DFT results

* rhombohedral ordered Ge0.125Si0.875 in R3m: GGA-PBEsol directionally averaged hole effective mass (harmonic mean) 0.200 m_0
* Ta2NbVO10 in Pm, +2% biaxial strain in the (100) plane: r2SCAN meta-GGA directionally averaged hole effective mass (harmonic mean) 2.628 m_0, average in-plane stress (σ_xx + σ_yy)/2 (tensile > 0) 8.311 GPa
* tetragonal ordered In0.5Al0.5P in P-4m2, under uniaxial strain of -2% in the [001] direction: GLLB-SC directionally averaged hole effective mass (harmonic mean) 0.305 m_0
* orthorhombic SiS2: PBE+D3(BJ) directionally averaged hole effective mass (harmonic mean) 1.521 m_0
* monoclinic In3V3N8 in Pm, +3.6% (001) biaxial strain: DFT-LDA (remark: doubtful) directionally averaged hole effective mass (harmonic mean) 1.475 m_0
* hexagonal InAlS3 in P63/mmc: r2SCAN meta-GGA directionally averaged hole effective mass (harmonic mean) 0.883 m_0
* monoclinic ordered Sn0.5Si0.5O2 in Pc: r2SCAN meta-GGA (remark: doubtful) directionally averaged hole effective mass (harmonic mean) 5.384 m_0
* monoclinic ordered AlP0.25As0.75 in Cm, -2.25% (001) biaxial strain: GLLB-SC directionally averaged hole effective mass (harmonic mean) 0.417 m_0
* Zn4TeSSe2 in P3m1: r2SCAN meta-GGA directionally averaged hole effective mass (harmonic mean) 0.324 m_0
* orthorhombic ZrSnO4 in Pnc2, in the TiSnO4 lattice: r2SCAN meta-GGA directionally averaged hole effective mass (harmonic mean) 2.134 m_0
* monoclinic ZrSi7C8 in Pm: r2SCAN meta-GGA (remark: doubtful) directionally averaged hole effective mass (harmonic mean) 1.579 m_0
* monoclinic Na2ZnSiO4 in Pc, -2.4% (001) biaxial strain: r2SCAN meta-GGA (remark: doubtful) directionally averaged hole effective mass (harmonic mean) 2.761 m_0
* monoclinic ordered GaAs0.75P0.25 in Cm, -2% (001) biaxial strain: r2SCAN+D3(BJ) directionally averaged hole effective mass (harmonic mean) 0.209 m_0, energy relative to the unstrained structure 8.680 meV/atom, average in-plane stress (σ_xx + σ_yy)/2 (tensile > 0) -3.267 GPa
* monoclinic ordered In0.25Sc0.75N in Pm, in the InGa3N4 lattice: GGA-PBEsol (remark: doubtful) directionally averaged hole effective mass (harmonic mean) 2.230 m_0
* monoclinic NaCdBO3 in C2/c: r2SCAN meta-GGA directionally averaged hole effective mass (harmonic mean) 1.604 m_0
* trigonal Mg2Cd4S3Se3 in P3m1, pressure: 4 GPa: GGA-PBEsol directionally averaged hole effective mass (harmonic mean) 0.383 m_0
* tetragonal ZrMoO5 in I4mm: rev-vdW-DF2 (remark: doubtful) directionally averaged hole effective mass (harmonic mean) 1.549 m_0
* orthorhombic ordered W0.75Mo0.25O3 in Pmm2, under uniaxial strain of -1.2% in the [010] direction: GGA-PBE (remark: doubtful) directionally averaged hole effective mass (harmonic mean) 1.656 m_0
* InAl6PAs6 in Imm2: GGA-PBE directionally averaged hole effective mass (harmonic mean) 0.251 m_0
* Lu2ScAlO6 in I4/m: r2SCAN meta-GGA (remark: doubtful) directionally averaged hole effective mass (harmonic mean) 1.340 m_0
* rodolicoite (FePO4), -1.5% (11-20) biaxial strain: GGA-PBEsol (remark: not the ground state; doubtful: the result may have an error that comes from the set-up or the analysis) directionally averaged hole effective mass (harmonic mean) 3.844 m_0
* tetragonal SrPbTi2O6 in P4mm: r2SCAN meta-GGA directionally averaged hole effective mass (harmonic mean) 1.514 m_0
* tetragonal ordered Hf0.5Zr0.25Ti0.25S2 in P-42m, pressure: 10 GPa: GGA-PBE (remark: doubtful) directionally averaged hole effective mass (harmonic mean) 1.032 m_0
* InGaAl2N4 in Pm, +0.75% biaxial strain in the (010) plane: GGA-PBEsol directionally averaged hole effective mass (harmonic mean) 0.517 m_0, energy relative to the unstrained structure 1.427 meV/atom, average in-plane stress (σ_xx + σ_yy)/2 (tensile > 0) 2.685 GPa